Simulation summary

Formula	Space group	Case	Method	Remark	Surface energy [J/m2]
CaAg₄ZnGa₂ intermetallic	R3̄m, rhombohedral	(101̄0)-oriented surface, 6.4 Å film	HISS	doubtful: it includes the strain energy of another functional's geometry	0.8
plutonium monoantimonide(001)	Fm3̄m, cubic	6.2 Å film	HSE06 hybrid DFT	doubtful: it includes the strain energy of another functional's geometry	0.0
Hf2ZrN2	R3m	(11-20) surface, 8.0 Å film	HSE06 hybrid DFT	doubtful: it includes the strain energy of another functional's geometry	2.4
manganese zirconium germanide Mn₂ZrGe₂	I4/mmm, tetragonal	(100)-oriented surface, 5.6 Å film	r²SCAN+rVV10	doubtful: it includes the strain energy of another functional's geometry	2.0
SrMg₂Zn₂In₂ intermetallic	R3̄m, rhombohedral	(112̄0)-oriented surface, 6.9 Å film	HSE06 hybrid DFT	doubtful: it includes the strain energy of another functional's geometry	0.7
HfZrCN(100)	I4̄m2, tetragonal	11.5 Å film	DFT-LDA	doubtful: it includes the strain energy of another functional's geometry	2.0
WAs	I41md	(110) surface, 7.1 Å film	r2SCAN meta-GGA	-	1.4
In2GeTe	I-42d	(110) surface, 9.0 Å film	PET-OMat-S+D3(BJ) (machine-learned potential)	-	0.5
Y6Rh5Cu	Cmmm	(010) surface, 21.5 Å film	HISS	doubtful: it includes the strain energy of another functional's geometry	1.3
MgFeIr₂ intermetallic	Fm3̄m, cubic	(110)-oriented surface, 8.5 Å film	HSE06 hybrid DFT	doubtful: it includes the strain energy of another functional's geometry	2.4
zirconium tin telluride ZrSnTe₄	Imma, orthorhombic	(110)-oriented surface, 5.6 Å film	r²SCAN+SOC	doubtful: it includes the strain energy of another functional's geometry	0.3
strontium lead sulfide Sr₄PbS₅	I4/mmm, tetragonal	(100)-oriented surface, 8.4 Å film	r2SCAN meta-GGA	-	0.8
GaS	Pnnm	(100) surface, 10.4 Å film	DFT-LDA	doubtful: it includes the strain energy of another functional's geometry	0.2
NbW intermetallic	Cmmm, orthorhombic	(010)-oriented surface, 6.8 Å film	DFT (PBEsol)	-	3.1
cesium sodium telluride CsNaTe	P4/nmm, tetragonal	(100)-oriented surface, 10.5 Å film	PET-OMat-S (machine-learned potential)	-	0.2
RbBaHgBi intermetallic	F4̄3m, cubic	(110)-oriented surface, 5.9 Å film	MS-PBEl	doubtful: it includes the strain energy of another functional's geometry	0.2